Computed values

At the SevenNet-l3i5+D3(BJ) (machine-learned potential) level, a neutral missing N atom (v_{N}) (site 5 of 6) in InAl2N3 (Cm) (36-atom cell, from the pure elements) shows a formation energy of 4.59 eV. According to DFT-PBE, rock-salt InN (Fm-3m) (remark: doubtful) has a shear modulus (Hill average) of 89.05 GPa, a Young's modulus (Hill average) of 225.0 GPa, an elastic constant C11 of 243.8 GPa, an elastic constant C12 of 115.8 GPa, an elastic constant C44 of 111.1 GPa and a Poisson's ratio (Hill average) of 0.263. According to AM05, a neutral Al vacancy in AgPdAl2 (Fm-3m) (32-atom cell) has a density of states within about 0.4 eV of the Fermi level of 0.249 states/eV per atom. At the DFT-PBE level, Cd at the Ga position (Cd_{Ga}) in InGaZnO4 (R3m) (1 in 4) (remark: doubtful: it includes the strain energy of another functional's geometry) shows a substitution energy of 3.65 eV. At the DFT-r2SCAN level, a neutral missing O atom (v_{O}) (next to 2 Si and 1 Ti) in TiGeSi2O8 (Immm) (36-atom cell) shows a mean outward shift of the defect site's first shell of neighbours of 0.289 Å and a largest shift of a host atom of 0.380 Å. At the DFT-PBE level, TaNbRu2 (110) (P4/mmm) (4.3 Å film) shows a density of states within about 0.2 eV of the Fermi level of 0.971 states/eV per atom. According to DFT (LDA), CsRbSnI6 (F-43m) has a highest zone-centre vibration of the computed cell of 160.2 cm⁻¹. According to PBE+D3(BJ), a two-dimensional (2D) nanosheet of HfSn3Se8 (P-3m1) (2 layers) has an ionization energy of 5.96 eV. At the LAK level, monoclinic HfO2 (P2_1/c) shows a calculated band gap of 4.75 eV. Experiment gives it a band gap of 5.8 eV (monoclinic). According to DFT-PBE, cubic Rb2S has a highest zone-centre vibration of the computed cell of 172.0 cm⁻¹. At the DFT-r2SCAN level, HfTiN2 (P4/mmm) shows a bulk modulus of 282 GPa. At the DFT-PBEsol level, CsKZnS2O6 (R3m) shows a volume of 15.2 Å³ per atom. At the DFT-PBE level, a neutral missing Cd atom (v_{Cd}) (site 2 of 2) in CdZn3O4 (Cm) (32-atom cell) shows a mean outward shift of the defect site's first shell of neighbours of 0.092 Å and a largest shift of a host atom of 0.162 Å. According to DFT-r2SCAN, beta-Ga2O3 (remark: doubtful: it includes the strain energy of another functional's geometry) has a formation energy of -2.04 eV per atom. Experiment gives it a formation enthalpy of -2.24 eV/atom (298 K). At the PBE+D3(BJ) level, a neutral missing vanadium atom (Va_{V}) in VSe2 (P-3m1) (24-atom cell, V-rich) shows a formation energy of 3.47 eV. According to DFT (LDA), a (10-10) film of TaN (about 7 Å thick) has a work function of 4.55 eV. At the PBE+rVV10L+U level, MoWO6 (P-1) shows a volume of 13.4 Å³ per atom. At the DFT-PBE level, GeSiCSn (Cm) shows a formation energy of 0.50 eV per atom. According to DFT-PBE, Co2Cu (I4/mmm) has a lattice constant a of 2.546 Å and a lattice constant c of 10.46 Å. At the PBE+D3(BJ) level, a thin film exposing the (0001) face of SiO2 (about 7 Å thick) shows an ionization energy of 8.51 eV. According to DFT-PBEsol, CdZn3S3Se (R3m) has a formation energy of -0.71 eV per atom. According to DFT-PBEsol, rock-salt ScN (110) (Fm-3m) (11.1 Å film) has a work function of 3.19 eV. According to DFT-PBEsol, the (100) surface of CoAgSn2 (Pmn21) (7.8 Å film) has a density of states within about 0.2 eV of the Fermi level of 0.738 states/eV per atom. At the DFT-PBE level, HfMoCN (11-20) (P3m1) (4.4 Å film) shows a density of states within about 0.2 eV of the Fermi level of 0.729 states/eV per atom.